Computed values

At the HSE level, Ba substituting for Gd (site 2 of 3) in Gd3SbO3 (C2/m) (8.33% Ba) (remark: not the ground state; doubtful: the k-mesh, or the interpolation on it, may be too coarse) shows a total spin magnetic moment of the cell of 76 Bohr magnetons.